[HSE06] La2CrGa6 (Fm-3m, No. 225), neutral Ga on the Cr site, supercell of 36 atoms (remark: not the ground state; doubtful): net spin moment of the cell = 7.466 μB
[PBEsol+D3(BJ)] HgZn3S3Se (P3m1, No. 156), Ag-for-Hg substitution (next to 4 S), 25% Ag substitution (remark: doubtful): net spin moment of the cell = 0.010 μB, largest spin moment on one atom = 0.003 μB
[PBEsol] MgCeNi4 (F-43m, No. 216), Ca-for-Mg substitution, substitution level 1/8 (remark: doubtful: the moment doesn't fit the electron count, so bands are partly filled on this k-mesh): net spin moment of the cell = 1.069 μB, largest spin moment on one atom = 0.054 μB
[r2SCAN+rVV10] paratellurite (TeO2), Cr-for-Te substitution, substitution level 1/8: net spin moment of the cell = 2 μB, largest spin moment on one atom = 1.550 μB
[r2SCAN+D3(BJ)-ATM] Lu2ScAlO6 (C2/m, No. 12), neutral Lu vacancy, supercell of 40 atoms: net spin moment of the cell = 3 μB, largest spin moment on one atom = 0.751 μB
[LDA] In2AlP3 (P3m1, No. 156), Mg-for-In substitution (site 3 of 4), substitution level 1/16 (remark: doubtful): net spin moment of the cell = 0.002 μB, largest spin moment on one atom = 0.000 μB
[HSE06] Mg3Nb6O11 (P-3m1), Er substituting for Mg (4-fold site), 1 in 6 (remark: doubtful): net spin moment of the cell = 2.5 μB, largest spin moment on one atom = 2.950 μB
[r2SCAN+rVV10] BiSeBr, neutral Br vacancy in a sheet, supercell of 36 atoms: net spin moment of the cell = 1 μB
[BEEF-vdW] monoclinic LaNbO4, Zn-for-Nb substitution, substitution level 1/4: net spin moment of the cell = 3 μB, largest spin moment on one atom = 0.688 μB
[PBEsol] Rb2CaThSe4 (P2/m, No. 10), Gd-for-Th substitution, substitution level 1/4 (remark: doubtful): net spin moment of the cell = 6.618 μB, largest spin moment on one atom = 6.895 μB
[mTASK] Cs2SnCl2I2 (I4/mmm, No. 139), neutral Sn on the I site, supercell of 35 atoms: net spin moment of the cell = 3 μB, largest spin moment on one atom = 1.043 μB
[r2SCAN] Pb4S3Te (Amm2, No. 38), neutral Pb on the Te site, supercell of 32 atoms (remark: doubtful: the moment doesn't fit the electron count, so bands are partly filled on this k-mesh): net spin moment of the cell = 1.259 μB, largest spin moment on one atom = 0.346 μB
[r2SCAN+D3(BJ)] Mg3ZnO4 (P-43m), P substituting for O, 1 in 16: net spin moment of the cell = 1 μB, largest spin moment on one atom = 0.333 μB
[DD-r2SCANH] AcRhH6 (R-3m, No. 166), Ni-for-Rh substitution, substitution level 1/4 (remark: doubtful): net spin moment of the cell = 0.250 μB, largest spin moment on one atom = 0.122 μB
[PBEsol] RhSbO4 (P21/c), Ti substituting for Sb, 25% Ti (remark: doubtful): net spin moment of the cell = 0.141 μB, largest spin moment on one atom = 0.044 μB
[BEEF-vdW] hexagonal Ga2S3, Pb-for-Ga substitution (site 2 of 2), substitution level 1/12: net spin moment of the cell = 1 μB, largest spin moment on one atom = 0.216 μB